DFT results

Formula & Symmetry & System & Theory & Volume [Å³/atom] \\
\hline
MnFeZn$_{2}$ & I4/mmm, No. 139 & under 3 GPa & HSE & 14.0 \\
In4PAsSb2 & Aem2 & at 1.5 GPa & r²SCAN & 30.1 \\
Lu$_{3}$ZrAs$_{4}$ & Cmmm, No. 65 & - & PET-OMat-S (machine-learned potential) & 22.3 \\
Sc$_{2}$Se$_{2}$Te & R3m, No. 160 & - & optPBE-vdW & 26.7 \\